First-principles data

| Compound | Symmetry | System | Theory | Remark | Result |
|---|---|---|---|---|---|
| MgTaN2 | I41/amd | - | HSE06 | - | atomic volume 10 Å^3/atom |
| LiLa2NbO6 | P21/c | +1.5% shear strain between [001] and [010] | r²SCAN+rVV10 | - | E(ε) − E(0) 0.615 meV/atom; shear stress component 1.035 GPa |
| Ta2Nb | P4/nmm | - | r²SCAN | - | ΔEf 0.0 eV per atom |
| TaMoIr10 | C2/m | - | r²SCAN+rVV10 | doubtful: it includes the strain energy of another functional's geometry | ΔEf -0.3 eV per atom |